1. Cu2SnSeS2 [Cmc21]: r2SCAN real part of the dielectric function at 633 nm 9.1, imaginary part of the dielectric constant at a wavelength of 633 nm 8.2
2. Tl2RbSF [P2_1/m, #11]: HSE06 calculated minimum vertical gap between the valence and conduction bands 2.47 eV, calculated Eg (with SOC) 1.81 eV, calculated Eg^dir (with SOC) 2.36 eV
3. LaAsP [P2_1/c, #14]: r²SCAN shifted to the HSE06 gap RI at 589 nm (25° from the c axis) 3.79, 589 nm refractive index along an indicatrix axis inclined at 41° to a 4.25, refractive index for 589 nm light polarised parallel to the b-axis 4.48
4. Cd4MgO5 [I4/m, #87]: r²SCAN shifted to the HSE06 gap no(589 nm) 2.27, refractive index at 589 nm for light polarized along c 2.29
5. SrBa3Ge2 [Ibam, #72]: r2SCAN bulk modulus K 20 GPa
6. VNbAcO6 [C2, #5]: r²SCAN+U effective mass of conduction electrons along a direction inclined 6° to the reciprocal lattice vector a* 10 m_0, b-axis electron effective mass 11 m_0, effective electron mass at 6° to the c direction 35 m_0
7. La3C3Cl2 [P2_1/c, #14]: r2SCAN formation energy from the elements -1.30 eV/atom
8. Cu5MgSc4 [P4/mmm, #123]: r2SCAN cell volume per atom 16.7 A^3/atom
9. Ga3Pt2Mg4 [C2/m, #12]: r2SCAN DOS at EF with SOC 0.25 per eV per atom
10. SiN2H4F2 [C2/m, #12]: r²SCAN+rVV10 E above hull 0.0 meV/atom, E_coh 4.28 eV/atom, density 2.44 g cm⁻³
11. C14H15BrN2O [P-1]: r²SCAN with spin–orbit coupling valence-band spin splitting 0.00 meV, valence-band spin-splitting strength αv 0.00 eV Å, conduction-electron spin splitting 0.00 meV, coefficient α of the linear-in-k spin splitting in the conduction band 0.00 eV Å
12. MnMgCs2F6 [R3m, #160]: HSE06 calculated minimum vertical gap between the valence and conduction bands 6.08 eV
13. V5TiC6 [C2/m, #12]: r2SCAN bulk modulus K 311 GPa
14. MnV3Se8 [P63mc]: r2SCAN logarithmic volume derivative of the magnetic moment 1.07, modulus of hydrostatic compression 42.6 GPa
15. Ni4MgAs2 [P4_2/mnm, #136]: r2SCAN modulus of elasticity in shear 43.4 GPa, modulus of elasticity 119 GPa, Poisson ratio 0.37, density 7.30 g cm⁻³, modulus of hydrostatic compression 149 GPa, universal elastic anisotropy index 0.53
16. AuPdRhLa2 [P2_1/m, #11]: r2SCAN calculated Eg (with SOC) 0.00 eV